{"formula": "Pd₂Co₂SrBa₃N₂", "sg": "Fmmm", "xc": "SG4", "atomic volume [Å³/atom]": 21.4}